| Formula | Symmetry | Case | Functional | Net magnetic moment [μB/atom] |
|---|---|---|---|---|
| VFeBa₂O₆ | Pmm2, No. 25 | -3% biaxial strain in the (100) plane | PBEsol | 0.36 |
| praseodymium oxide chloride (PrOCl) | P4/nmm, No. 129 | +3% biaxial strain in the (001) plane, other dimensions held | PBE | 0.67 |
| Fe2CoPtNi8 | Amm2 | - | PBEsol | 1.02 |
| copper cobalt tin selenide (Cu₂CoSnSe₄) | I4̄2m, No. 121 | +2.4% biaxial strain in the (110) plane | PBE | 0.32 |